Calculated properties

We ran DFT (PBE) on face-centered cubic Be and found that its K_0 is 134 GPa. In experiments on Be (hcp, P63/mmc), the bulk modulus is 110 GPa (298 K, annealed).

We ran DFT (PBEsol) on TiBiFe2O6 (space group R3) (remark: doubtful: it includes the strain energy of another functional's geometry) and found that its heat of formation is -1.69 eV per atom.